First-principles data

HSE06 hybrid DFT predicts that Hf on Zr's site next to N on O's site in monoclinic ZrO2 [P21/c] (charge 0, spin 1/2, on the O site with 3 Zr at a mean 2.09 Å, about C1 symmetry, nucleus: Zr with 6 O at 2.04 to 2.27 Å and 1 N at 2.20 Å, 2.2 Å from the atom with the most spin) (remark: this charge is never the stable one; the isotropic part is numerically unsure by about 3 MHz; the isotropic part lacks core polarization) has a principal ⁹¹Zr hyperfine value (smallest in size) of 8.87 MHz, a principal ⁹¹Zr hyperfine value (middle in size) of 9.96 MHz and a principal ⁹¹Zr hyperfine value (largest in size) of 11.1 MHz.